TbZnSn2 in P4/nmm
functional: r²SCAN
bulk modulus B0: 68 GPa

ZrTi2In in P4/mmm
functional: r²SCAN
bulk modulus B0: 97 GPa